DFT results

SrPdO3 [R-3c] by r²SCAN -> quadrupole coupling size (O) 10.9 MHz, highest NQR line (O) 3.18 MHz